DFT results

ordered K0.5Na1.5ThTe3 (space group C2/m, No. 12)
functional: r²SCAN+rVV10
number of 3p electrons per potassium atom in filled states: 6.0
band center ε_3p − E_VBM of occupied K states: -12.99 eV
number of 6d electrons per thorium atom in filled states: 2.4
number of 5f electrons per thorium atom in filled states: 0.6
band center ε_5f − E_VBM of occupied Th states: -0.96 eV
number of 5s electrons per tellurium atom in filled states: 1.7

La1 O3 Rb3 (space group Imma, No. 74)
functional: DFT-r2SCAN
number of 2p electrons per oxygen atom in filled states: 5.1
band center ε_2p − E_VBM of occupied O states: -0.93 eV